First-principles data

Ge2MgO6Zn in R3 by PBEsol -> elastic-constant Debye temperature T_D 590.0 K